Computed values

B2NP [P3m1], [0001] axis strained uniaxially by +2% by PET-OMat-S (machine-learned potential) => lowest zone-centre optic mode frequency (negative when imaginary) 258.4 cm^-1